Simulation summary

r2SCAN+rVV10 run on BrI2Tl3 in #71 finished: nearest neighbours (Tl–Br) = 3.29 Å, nearest neighbours (Tl–I) = 3.43 Å
r²SCAN run on KN7P4 in #31 finished: nearest neighbours (P–N) = 1.58 Å, nearest neighbours (K–N) = 2.84 Å